Computed values

Formula; System; Theory; Remark; Energy of the transition state less that on the clean surface, both relative to the gas [eV]
reaction Mo(PhEt)2* → Mo(cyclo[C(CHCH3)CHCHCHCHCH])(PhEt)* + H* on Mo(110) precovered with 9.1 NH per nm²; 1.75 nm² cell, PhEt: ethylbenzene; optB88-vdW//rev-vdW-DF2; "the same calculation in rev-vdW-DF2 missed its lab check on clean surfaces' barriers; the layer rearranges into a higher form than its reference, and a lower one may exist; it binds differently on the clean surface"; 1.42
reaction Ru(chd)(CO)3* → Ru(cyclo[CH2CHCHCHCHCH])(CO)3* + H* on Ru(0001) precovered with 10.1 O per nm²; 1.59 nm² cell, chd: 1,3-cyclohexadiene; rev-vdW-DF2; "this method missed its lab check on clean surfaces' barriers; the clean surface's cell may differ in width; it binds differently on the clean surface"; 2.90